Computed values

| Compound | Symmetry | System | Theory | Result |
|---|---|---|---|---|
| LaPdScSe3 | P21/m | - | HSE06 + spin-orbit coupling | undoped Seebeck coefficient (third, 300 K) 110 μV/K; undoped Seebeck coefficient (third, 600 K) 6 μV/K; undoped Seebeck coefficient (third, 900 K) -27 μV/K |
| InKTe2 | I4/mcm | conduction electrons | r²SCAN + spin-orbit coupling | Seebeck coefficient at 600 K (doping 1e+18 per cm³) -458 μV/K; Seebeck coefficient at 600 K (doping 1e+19 per cm³) -270 μV/K; Seebeck coefficient at 600 K (doping 1e+20 per cm³) -145 μV/K; Seebeck coefficient at 600 K (doping 1e+21 per cm³) -75 μV/K |